Calculated properties

4H-SiC (P63mc), P on Si's site next to Ti on Si's site | HSE06 | pairing energy (Fermi level at the valence band maximum, > 0 is attractive): 0.03 eV | pairing energy (Fermi level in the middle of the gap, > 0 is attractive): 0.03 eV | pairing energy (Fermi level at the conduction band minimum, > 0 is attractive): 0.60 eV | pairing energy (neutral pair from neutral constituents, > 0 is attractive): 0.72 eV
half-Heusler DyPtSb, point defect $\mathrm{Se_{Sb}}$, at the chemical potential limit most favorable to the defect | r2SCAN with HSE06 band edges | ΔE$_{f}$(q = +1) with the Fermi energy at the VBM: 1.29 eV | ΔE$_{f}$(q = 0) with the Fermi energy at the VBM: 2.06 eV
tetragonal silver zinc tin sulfide Ag$_{2}$ZnSnS$_{4}$(001) surface (I$\bar{4}$), terminated by a half layer of AgZn, with 2 S beneath, from the bulk band edges | r2SCAN | ionization energy: 4.88 eV
diamond cubic Si (Fd-3m), B on Si's site next to B on Si's site | HSE06 | ε(2−/0) − E$_{v}$: 0.27 eV | E$_{c}$ − ε(2−/0): 0.87 eV
tetragonal RbIO$_{4}$ (I4$_{1}$/a), point defect $\mathrm{H_{i}}$ | r2SCAN with HSE06 band edges | ε(0/+) − E$_{v}$: 2.80 eV | E$_{c}$ − ε(0/+): 1.77 eV | ε(−/0) − E$_{v}$: 2.85 eV | E$_{c}$ − ε(−/0): 1.72 eV
triclinic magnesium vanadium oxide MgV$_{4}$O$_{10}$(01$\bar{1}$) surface (P$\bar{1}$), terminated by O (out of VO), with V (out of VO) and O beneath | r2SCAN+U | occupied surface-state energy referenced to the valence band top: 0.53 eV | azimuthally averaged tensile surface stress: -0.5 N/m
tetragonal ordered Hg$_{0.25}$Cd$_{0.75}$Te(114) surface (P$\bar{4}$m2), HgCd$_{3}$Te$_{4}$-terminated, with HgCd$_{3}$Te$_{4}$ beneath, from the bulk band edges | r2SCAN+rVV10 | ionization energy: 5.38 eV
monoclinic chromium phosphide CrP$_{4}$(001) surface (C2/c), terminated by 2 P, with Cr beneath | r2SCAN | μ$_{loc}$ (topmost Cr atoms): 2.61 Bohr magnetons
cubic lanthanum zirconium oxide La$_{2}$Zr$_{2}$O$_{7}$ (Fd$\bar{3}$m), point defect $\mathrm{Co_{Zr}}$ | r2SCAN with HSE06 band edges (remark: further charges may be stable) | number of unpaired electrons (q = +3): 4 | number of unpaired electrons (q = +2): 3 | number of unpaired electrons (q = +1): 2 | number of unpaired electrons (q = 0): 1 | number of unpaired electrons (q = -1): 4 | number of unpaired electrons (q = -2): 3
triclinic C$_{24}$H$_{24}$Cl$_{6}$Cu$_{2}$N$_{4}$O$_{8}$(001) surface (P$\bar{1}$), terminated by H (out of CuO$_{2}$H$_{3}$), with C, N, H (out of CH), CCl, a half layer of H and N beneath and, on the other side, terminated by a half layer of H, with H, C (out of CH), OH, C, CuO$_{2}$H$_{2}$ (out of CuO$_{2}$H$_{3}$) and O beneath | r2SCAN+rVV10 | surface energy γ̄ (mean of top and bottom surfaces): 0.22 J m-2 | mean direction-averaged surface stress (tensile positive): 0.0 N/m
MgTi11O20 (Cm), (010) surface, ending in Ti2O2 over 2 O and, on the other side, ending in 2 O over Ti2O2, Ti2O2, 2 O and MgTiO2 | r2SCAN+U | surface energy γ̄ (mean of top and bottom surfaces): 1.15 J m-2 | mean direction-averaged surface stress (tensile positive): 0.4 N/m
orthorhombic La-Pt-Ga compound La$_{3}$Pt$_{4}$Ga$_{4}$(001) surface (Immm), LaPt$_{2}$-terminated, with La beneath | r2SCAN | vacuum work function: 3.55 eV
gallium arsenide GaAs, $\mathrm{V_{Ga}}$-mediated $\mathrm{Y_{Ga}}$ diffusion, charge state -3 | RPA+ on r2SCAN's orbitals (remark: this method missed its lab check) | E$_{m}$ (3D): 2.33 eV
γ-MnP$_{4}$(110) surface, terminated by a half layer of P, with P and MnP beneath, from the bulk band edges | HSE06 | electron affinity: 3.76 eV
tetragonal strontium cobalt phosphide SrCoP (P4/nmm) | r2SCAN+rVV10 | monolayer thickness excluding van der Waals radii: 5.24 Å | layer strain upon isolation from the bulk: -1.1 % | repeat distance per layer in the bulk: 8.93 Å | minimum interlayer atom–atom distance: 4.56 Å
CaMgGe2O6 (C2/c), Ca vacancy | r2SCAN with HSE06 band edges | ε(2−/−) − E$_{v}$: 2.11 eV | E$_{c}$ − ε(2−/−): 3.06 eV
triclinic PtSi$_{3}$As$_{2}$ (P1), point defect $\mathrm{Te_{As}}$, 1a site (0.44, 0.69, 0.31), most favorable growth conditions for the defect | r2SCAN with HSE06 band edges (remark: further charges may be stable) | ΔE$_{f}$(q = +1) with the Fermi energy at the VBM: 0.42 eV | ΔE$_{f}$(q = 0) with the Fermi energy at the VBM: 1.17 eV
hexagonal Co-Ru compound CoRu$_{7}$ (P$\bar{6}$m2), neutral point defect $\mathrm{V_{Co}}$, at the Co-rich extreme | r2SCAN | defect formation enthalpy ΔH$_{f}$: 2.13 eV
rhombohedral Zr$_{5}$C$_{4}$O(10$\bar{1}$10) surface (R$\bar{3}$m), Zr$_{5}$C$_{4}$O-terminated, with Zr$_{5}$C$_{4}$O beneath | r2SCAN | vacuum work function: 3.01 eV
YMnRuGe2 (I-4m2), (103) surface, ending in Ru over Ge | r2SCAN | vacuum work function: 4.36 eV
SrPt4Ge12 (Im-3), neutral Pt vacancy, Pt-rich | r2SCAN (remark: ends as Ge on Pt's site beside a vacancy of Ge) | unrelaxed defect formation energy: 3.52 eV | net moment change: 0.0 Bohr magnetons
cubic double perovskite Ba$_{2}$ZnUO$_{6}$, diffusion of interstitial zinc, ion charge: 2, path: the easiest | r2SCAN on a learned potential's paths | migration energy ΔE$_{m}$: 0.42 eV
orthorhombic Sr$_{2}$BN$_{2}$F (Pnma), point defect $\mathrm{Be_{B}}$ | r2SCAN with HSE06 band edges | free-to-bound emission linewidth at 300 K (electron capture in charge state 0): 0.52 eV
hexagonal lanthanum titanium germanide LaTiGe$_{3}$(10$\bar{1}$1) surface (P6$_{3}$/mmc), terminated by 2 Ge, with Ti beneath and, on the other side, Ge-terminated, with La beneath | r2SCAN | surface energy γ̄ (mean of top and bottom surfaces): 1.29 J m-2 | mean direction-averaged surface stress (tensile positive): 0.7 N/m